DFT results

Formula & Symmetry & Case & Theory & Remark & A$_{iso}$(⁹⁵Mo) [MHz] & Anisotropic ⁹⁵Mo hyperfine constant b (A∥ = a + 2b) [MHz] \\
\hline
α-aluminum oxide & R$\bar{3}$c & molybdenum replacing aluminum, charge -1, spin 1, about C3 symmetry, nucleus: Mo with 6 O at 2.10 to 2.12 Å, part of the defect and with the most spin & hybrid DFT (HSE06) & transition-metal guests' couplings missed their lab check; the orbital term is left out, and may be large & 98.6 & 14.8 \\